First-principles data

crystal; space group; case; theory; remark; result
amorphous Ga-Zn oxide (Ga:Zn = 2:1); -; "O atom (bonded to 2 Ga and 1 Zn; 2.85 Å from the defect) at an O vacancy holding one H (charge +1; as H on metal; the missing O was bonded to 3 Ga; nearest metals Ga at 1.7 Å, Ga at 2.1 Å, Ga at 3.0 Å, Ga at 3.0 Å and Zn at 3.1 Å)"; LAK on r²SCAN geometries; "such values missed their lab check; a learned potential made the glass"; quadrupole coupling C_Q of ¹⁷O -4.41 MHz
bond-switch-generated a-SiO2 of normal density; -; reaction Si-O + HBr → Si-Br + H-O of one molecule with one Si-O bond, at one 1.64 Å bond picked for a low transition state, with the attacked Si bonded to 4 O, and the leaving O to 2 Si at an angle of 113° to the bond, before the molecule comes; r²SCAN+rVV10; the glass is a bond-switching model; "Bader charge of the attacked Si 3.25 e; Bader charge of the leaving O -1.63 e"
pristine GaN (10-10) facet; -; C atom (bonded to O, and to N and Ga of the surface) of intact adsorbed CO, coverage 1.01 per nm²; r²SCAN ΔSCF on r²SCAN+rVV10 geometries; its lab check passed, but had no case like this; core-level C 1s binding energy (from the vacuum level of the adsorbate-free surface, calibrated to one measured line) 291.51 eV
MoC; P-6m2, hexagonal; Ge dissolved, rich limits set by the pure elements or spontaneous vacancies, ignoring other compounds; DFT (r2SCAN); this method missed its lab check; "equilibrium activation energy of diffusion by C vacancies, from its most stable site (Mo-rich) 4.33 eV; equilibrium activation energy of diffusion by C vacancies, from its most stable site (C-rich) 4.76 eV"
corundum (Al2O3); -; interstitial tantalum, charge +2, spin 1/2, about Ci symmetry, nucleus: Al with 6 O at 1.80 to 2.00 Å, 2.91 Å from the atom with the most spin, mean of 2 alike; PBEsol on HSE06 geometries; "this charge is never the stable one; the sign means little, as η is near 1"; quadrupole coupling eQVzz/h of ²⁷Al 3.05 MHz
NH3(ads) → NH2(ads) + H(ads) on Ru(0001) with 1.3 nm⁻² of preadsorbed 1,5-cyclooctadiene; -; 1.59 nm² cell, cod: 1,5-cyclooctadiene; rev-vdW-DF2; -; "N-H distance in the transition state (breaking bond) 1.54 Å; magnitude of the transition state's imaginary frequency (rigid slab) 1155 cm-1; net Bader charge on the adsorbate in the transition state -0.30 e; zero-point correction to the forward barrier -0.25 eV"
amorphous In2O3 (a-In2O3); -; O atom (bonded to 4 In at 2.12 to 2.24 Å), defect-free, quenched sample 6; DFT (r2SCAN); "such values missed their lab check; a learned potential made the glass; the sign means little, as η is near 1"; "quadrupole coupling C_Q of ¹⁷O 2.36 MHz; field-gradient asymmetry η 0.93"
pristine Cu2O (111) facet; -; "surface Cu atom (bonded to H and O; 0.9 Å below the adsorbate-free surface's top heavy atom) beside reacted SiH2(NEt2)2 (split into C8H21N2Si (on Cu and O) and H (on Cu)), coverage 0.81 per nm²"; r²SCAN on r²SCAN+rVV10 geometries; "another termination may be more stable; the surface is metastable, as it has a lower form; includes a rearrangement of the slab; other products may be lower"; "Bader charge of Cu (ground state) 0.36 e; Bader charge of Cu (with the core hole, counting its charge) 0.88 e"
Si3H8* dissociation to SiH3SiH2* and SiH3* on the Si-terminated TaSi2(10-12) surface at a precoverage of 7.9 Br nm⁻²; -; 1.53 nm² cell; rev-vdW-DF2; "this method missed its lab check on clean surfaces' barriers; the surface itself rearranges; an adsorbed state may be short-lived; the layer has a lower arrangement that the search missed; the layer rearranges into a higher form than its reference, and a lower one may exist; may include a further rebuilding of the surface; only an estimate, as no saddle converged"; reverse activation barrier from the separately adsorbed products 1.16 eV
aqueous wet-etch step in which HF breaks the Si-Cl bond of Si(SiH3)3-Cl (a cluster model for silicon previously etched with a halogen); -; 6 further explicit waters, etchant at 1 mol/L, associative path; PBE0-D3(BJ)/SMD//B3LYP-D4; "this method missed its lab check; no saddle was found, so a constrained structure stands in for it"; "Gibbs energy of the first transition state relative to the separated reactants (Si-F forms, 25 °C) 33.0 kJ/mol; Gibbs energy of the second transition state relative to the separated reactants (Si-Cl breaks, 25 °C) 11.5 kJ/mol"
silicon (100) surface in the 2×1 reconstruction with one chlorine atom at each end of every dimer; -; etch step FNO(g) → F (held as an anion, near the surface but with no covalent bond to it) + NO (near the surface, with no covalent bond to it), with none of the surface's bonds parted, where the NO is held as a cation (the first reaction of FNO near the Si-Si back bond of (*Si)2(*SiCl)SiCl), 1.18 nm² cell; HSE06-D3(BJ)//r²SCAN+rVV10 with a CCSD(T) cluster correction; "r2SCAN+rVV10 missed its lab check on barriers; a lower path may exist; another bond may react more easily; the saddle may be that of another motion"; "activation barrier (from the adsorbed state) 0.03 eV; transition-state energy (relative to the separated reactants) -0.02 eV; reverse barrier 0.01 eV; overall barrier (largest rise from any state to a later one) 0.03 eV"
baddeleyite-type HfO2; -; tungsten on the hafnium site paired with an oxygen vacancy, charge -2, spin 1, on the O site with 3 Hf at a mean 2.08 Å, about C1 symmetry, nucleus: W with 4 O at 2.06 to 2.18 Å and 2 Hf at 2.75 to 2.77 Å, part of the defect and with the most spin; r²SCAN on HSE06 geometries; "transition-metal guests' couplings missed their lab check; the ground state is unsure; the orbital term is left out, and may be large; the isotropic part lacks core polarization; in a test radical the isotropic part was over 25% off the all-electron value"; axial ¹⁸³W hyperfine coupling b (A∥ = a + 2b) 10.6 MHz